Simulation summary

HSE gives tetragonal LiAgTe in P4/nmm a theoretical band gap of 1.42 eV.